First-principles data

Within HSE06 (partly with r2SCAN force constants) + T-matrix and Boltzmann transport, oxygen-site nitrogen (N(O)) in β-Ga2O3 (3-fold O site (bonded to 2 tetrahedral Ga), q = -1, without phonon–carrier scattering, defect density 1e20 cm⁻³) (remark: the same calculation in r2SCAN missed its lab check on dopants that give free carriers) is found to have an average phonon-defect relaxation rate 1/τ at 1.5 THz, mass mismatch only of 0.00029 ns⁻¹, an average phonon-defect relaxation rate 1/τ at 2 THz, mass mismatch only of 0.0010 ns⁻¹, an average phonon-defect relaxation rate 1/τ at 3 THz, mass mismatch only of 0.0042 ns⁻¹, an average phonon-defect relaxation rate 1/τ at 4 THz, mass mismatch only of 0.015 ns⁻¹ and an average phonon-defect relaxation rate 1/τ at 6 THz, mass mismatch only of 0.34 ns⁻¹.
Carbon-site molybdenum (Mo(C)) in 4H-SiC (4H polytype, C(h) site, neutral, Mo relaxed off-site into an interstitial-vacancy-like configuration, defect concentration 1×10²⁰ cm⁻³) was studied in r2SCAN + T-matrix and Boltzmann transport (remark: this method missed its lab check), where its average phonon-defect relaxation rate 1/τ at 2 THz, mass mismatch only equals 0.78 ns⁻¹, its average phonon-defect relaxation rate 1/τ at 3 THz, mass mismatch only equals 5.5 ns⁻¹, its average phonon-defect relaxation rate 1/τ at 4 THz, mass mismatch only equals 31 ns⁻¹, its average phonon-defect relaxation rate 1/τ at 6 THz, mass mismatch only equals 360 ns⁻¹, its average phonon-defect relaxation rate 1/τ at 8 THz, mass mismatch only equals 93 ns⁻¹ and its average phonon-defect relaxation rate 1/τ at 12 THz, mass mismatch only equals 71 ns⁻¹.